Simulation summary

Cu3 O12 Ta4 [C2/m, #12] by r2SCAN+U -> heat of formation -2.44 eV per atom
Al1 Cd2 Li1 S6 Zn2 [P1, #1], substitutional phosphorus on the sulfur site by r2SCAN+rVV10, against HSE06's band edges -> acceptor level above the VBM 1.15 eV, energy separation between the deepest defect level and the nearest band edge 1.15 eV, E_peak of the acceptor emission 1.80 eV, classical energy barrier to non-radiative capture at the defect 2.14 eV